{"compound": "CdHg2STe2", "space_group": "#156", "method": "Stillinger-Weber (force field)", "G_Hill [GPa]": 18.50, "Young's modulus E in the Hill approximation [GPa]": 49.25, "elastic constant C11 [GPa]": 75.98, "elastic constant C12 [GPa]": 37.30, "elastic constant C13 [GPa]": 33.09, "elastic constant C33 [GPa]": 78.42}